When a substitutional cadmium impurity at the mercury site (site 3 of 5) in mercury zinc telluride (Hg5ZnTe6) (P3m1) (site fraction 1/15) is calculated with DFT-LDA, the theoretical E_gap (HOMO-LUMO) is 0.000 eV.

When ZnIn6SiN8 (P-42m) is calculated with r2SCAN+rVV10, the theoretical E_gap (HOMO-LUMO) is 0.183 eV.

We ran HSE06+D3(BJ) on a neutral selenium monovacancy (3-fold site) in Te3Se4 (C2/m) (35-atom supercell) (remark: doubtful: the cells may differ in a second way, such as a distortion that only some of them made, so their differences needn't come from the stated change) and found that its theoretical E_gap (HOMO-LUMO) is 0.000 eV.

When a neutral indium monovacancy (site 2 of 2) in ordered In0.75Ga0.25Sb (I-42m) (40-atom supercell) is calculated with vdW-DF3-opt2, the theoretical E_gap (HOMO-LUMO) is 0.000 eV.

When a substitutional molybdenum impurity at the manganese site in ytterbium manganese antimonide (YbMnSb2) (P4/nmm) (site fraction 1/8) is calculated with HSE06 hybrid DFT (remark: 4f levels left out), the theoretical E_gap (HOMO-LUMO) is 0.000 eV.

We ran DFT-LDA on a substitutional tellurium impurity at the nitrogen site in 3R beta-CuCNS (site fraction 1/13) (remark: doubtful: differences from other cells or methods may come from unequal k-meshes, smearings or other settings) and found that its theoretical E_gap (HOMO-LUMO) is 0.000 eV.

When the K-Tl compound KTl (Cmce) is calculated with WC, the theoretical E_gap (HOMO-LUMO) is 0.140 eV.

When Sc substituting for Zr in ZrTe5 (Cmcm) (1 in 6) is calculated with r2SCAN+rVV10, the theoretical E_gap (HOMO-LUMO) is 0.000 eV.

We ran DFT (PBEsol) on a substitutional hafnium impurity at the scandium site (14-fold site) in Sc-Pd compound Sc2Pd (Fd-3m) (site fraction 1/16) and found that its theoretical E_gap (HOMO-LUMO) is 0.000 eV.

We ran r2SCAN meta-GGA on a substitutional carbon impurity at the aluminum site (4-fold site) in Ca2Al2O5 (dicalcium aluminate) (Ima2) (site fraction 1/8) and found that its theoretical E_gap (HOMO-LUMO) is 1.814 eV.

We ran HSE06 hybrid DFT on Ge substituting for As in CrAs2 (Pnn2) (1 in 24) and found that its theoretical E_gap (HOMO-LUMO) is 0.000 eV, its total magnetization of the cell is 0.999 μ_B and its maximum local spin moment is 3.357 μ_B.

We ran DFT (PBEsol) on the neutral fluorine interstitial in ordered In0.5Ga0.5P0.25As0.75 (Pm) (32-atom supercell) and found that its theoretical E_gap (HOMO-LUMO) is 0.000 eV.

When a substitutional selenium impurity at the antimony site (site 1 of 4) in ordered In0.5Ga0.5As0.375Sb0.625 (Cm) (10% Se-doped) is calculated with HSE06 hybrid DFT, the theoretical E_gap (HOMO-LUMO) is 0.000 eV.

When the neutral silicon self-interstitial in ordered ZnSn0.5Si0.5As2 (I-42m) (32-atom supercell) is calculated with HSE06 hybrid DFT (remark: doubtful: the cell, or its vacuum, may be too small for this result), the theoretical E_gap (HOMO-LUMO) is 0.000 eV.

We ran HSE06 hybrid DFT on a substitutional nitrogen impurity at the phosphorus site (site 2 of 2) in GaAl5P3Sb3 (Pmm2) (site fraction 1/6) and found that its theoretical E_gap (HOMO-LUMO) is 0.000 eV.

When a neutral tellurium monovacancy (site 1 of 2) in Sb3Te2S (P-3m1) (48-atom supercell) is calculated with DFT-LDA, the theoretical E_gap (HOMO-LUMO) is 0.145 eV.

When Se substituting for Sc in rock-salt ScN (Fm-3m) (1 in 27) is calculated with optPBE-vdW, the theoretical E_gap (HOMO-LUMO) is 0.000 eV.

When P substituting for Se in WMoS3Se (P-3m1) (1 in 6) is calculated with r2SCAN+D3(BJ)-ATM, the theoretical E_gap (HOMO-LUMO) is 0.000 eV.

When a substitutional gold impurity at the platinum site (site 3 of 3) in Pt3SnSeS7 (Cm) (8.33% Au-doped) is calculated with rVV10, the theoretical E_gap (HOMO-LUMO) is 0.000 eV.

We ran HSE06 hybrid DFT on a neutral tellurium monovacancy (site 8 of 10) in niobium telluride (Nb3Te5) (P1) (32-atom supercell) and found that its theoretical E_gap (HOMO-LUMO) is 0.033 eV.

When a substitutional arsenic impurity at the selenium site (site 2 of 3) in ordered PbSnS0.5Se1.5 (P4mm) (site fraction 1/12) is calculated with mBJ, the theoretical E_gap (HOMO-LUMO) is 0.000 eV.

We ran DFT-LDA on a substitutional nickel impurity at the cadmium site in chalcopyrite cadmium tin phosphide (I-42d) (10% Ni-doped) and found that its theoretical E_gap (HOMO-LUMO) is 0.000 eV.

We ran DFT (PBEsol) on a substitutional sodium impurity at the tantalum site in trirutile-type nickel tantalate (site fraction 1/8) and found that its theoretical E_gap (HOMO-LUMO) is 0.000 eV.

We ran r2SCAN+SOC on a substitutional platinum impurity at the antimony site in chalcostibite copper antimony disulfide (site fraction 1/8) and found that its theoretical E_gap (HOMO-LUMO) is 0.000 eV.

We ran HSE06 hybrid DFT on a neutral tellurium monovacancy (next to 1 Cd, 2 Pb and 3 Sn) in lead cadmium tin telluride (PbCdSn2Te4) (P2/m) (32-atom supercell) and found that its theoretical E_gap (HOMO-LUMO) is 0.000 eV.

We ran BLYP+D3(BJ)-ATM on Si substituting for Ge in Ge3P4 (P-43m) (1 in 24) and found that its theoretical E_gap (HOMO-LUMO) is 0.194 eV.

We ran vdW-DF2 on ordered Hg0.5Zn0.5Te (P2) and found that its theoretical E_gap (HOMO-LUMO) is 0.032 eV.

When a substitutional sulfur impurity at the nitrogen site (next to 3 Al and 1 Ga) in ordered Ga0.5Al1.5NP (Cm) (site fraction 1/8) is calculated with HSE06 hybrid DFT, the theoretical E_gap (HOMO-LUMO) is 0.000 eV.

When In2S3 (indium sulfide) (R-3c) is calculated with vdW-DF2, the theoretical E_gap (HOMO-LUMO) is 0.000 eV.

When a substitutional antimony impurity at the arsenic site in In6N2P3As (Cm) (site fraction 1/4) is calculated with HSE06 hybrid DFT, the theoretical E_gap (HOMO-LUMO) is 0.024 eV.

We ran HSE06 hybrid DFT on a neutral aluminum monovacancy (site 5 of 8) in ordered AlP0.125As0.375Sb0.5 (Pm) (32-atom supercell) and found that its theoretical E_gap (HOMO-LUMO) is 0.000 eV.

When a neutral F interstitial in HfTiSe4 (Imma) (24-atom cell) is calculated with r2SCANh, the theoretical E_gap (HOMO-LUMO) is 0.000 eV, the total magnetization of the cell is 1 μ_B and the maximum local spin moment is 0.194 μ_B.